DFT results

According to r²SCAN+rVV10, initially bare 4H-SiC(11-20), after adsorbing 14.9 Cl per nm² (1.07 nm² cell) (remark: a rebuilt layer, which a real surface needn't reach; from a provisional projection) has a mean ICOHP per Cl-Si bond, added Cl with 1 Si neighbors of -7.75 eV and a mean ICOBI per Cl–Si bond, added Cl with 1 Si neighbours of 0.90.